1. TiVSn2Se8 (space group P1): rVV10 a 3.706 angstrom, lattice parameter b 6.773 angstrom, cell length c 12.37 angstrom
2. Mg2Cd5HgTe8 (space group Cm), neutral Te vacancy (site 4 of 6), 32-atom cell: r²SCAN average outward displacement of the defect's nearest neighbors -0.252 angstrom, max. displacement of host atoms 1.953 angstrom
3. strontium selenate (SrSeO4) (space group I4_1/a), (0 0 1) surface plane, slab thickness = 9.1 Å: LDA (remark: doubtful: it includes the strain energy of another functional's geometry) specific surface energy 0.68 J m-2
4. beta-GaS (space group P63/mmc), Pb substituting for S, 1 in 16: PBEsol+D3(BJ) (remark: doubtful: the moment doesn't fit the electron count, so bands are partly filled on this k-mesh) total spin moment ms of the cell 0.625 Bohr magnetons, highest spin moment of any atom 0.226 Bohr magnetons
5. Y3PdIn2Al3(10-10) slab (space group P-62m), slab thickness = 12.3 Å: HISS work function 3.59 eV
6. Mn5ZnGa4 (space group P4/mmm): LDA (remark: doubtful: it includes the strain energy of another functional's geometry) heat of formation 0.05 eV per atom
7. dinickel silicide (Ni2Si) (space group Pmmn): LDA electronic density of states near the Fermi level (within about 0.4 eV) 0.447 states/eV per atom
8. NaLiZnTe2 (space group P3m1): r²SCAN harmonic average of the effective mass of holes over crystal directions 0.463 m₀
9. CdZn2STe2 (space group Imm2): PET-OMAD-S (machine-learned potential) Voigt–Reuss–Hill shear modulus 21.06 GPa, Young's modulus (Voigt–Reuss–Hill average) 55.63 GPa, polycrystalline Poisson's ratio ν (Hill average) 0.321, vL (polycrystal) 3.817 km s⁻¹, polycrystalline shear wave velocity 1.960 km s⁻¹, Debye characteristic temperature from elastic data 218.4 K
10. TaTi5Fe2 (space group P-4m2): HSE06 computed E_gap 0.00 eV
11. CrSi2 (space group Fddd): GGA-PBEsol a 4.365 angstrom, lattice parameter b 7.614 angstrom, cell length c 8.411 angstrom, mass density 5.140 g/cc, average distance from each atom to its closest neighbor 2.451 angstrom, avg. distance from Si to its 10 NNs 2.499 angstrom; vs experimental value: CrSi2 (P6222): density 4.99 g/cm³ (298 K, X-ray density)
12. Ba2Pt4Ga3Sn (space group P-4m2): r²SCAN a 4.582 angstrom, cell length c 10.38 angstrom
13. Ga8Te3Se5 (space group Cm), sheet, thickness 1 layer: rVV10 computed E_gap 1.19 eV
14. In4Ga2P3As3 (space group P-4m2), neutral In-on-As antisite (In_{As}) (next to 4 Ga), 24-atom host supercell: HSE06 (remark: doubtful: the moment doesn't fit the electron count, so bands are partly filled on this k-mesh) computed E_gap (HOMO-LUMO) 0.000 eV, total spin moment ms of the cell 1 Bohr magnetons, highest spin moment of any atom 0.201 Bohr magnetons
15. Al6P2As3Sb (space group P3m1), neutral P-on-As antisite (site 3 of 3), 48-atom cell: r²SCAN average outward displacement of the defect's nearest neighbors -0.053 angstrom, max. displacement of host atoms 0.071 angstrom
16. SrRuGe3(11-20) slab (space group P6_3/mmc), slab thickness = 12.3 Å: GGA-PBEsol electronic density of states near the Fermi level (within about 0.4 eV) 0.504 states/eV per atom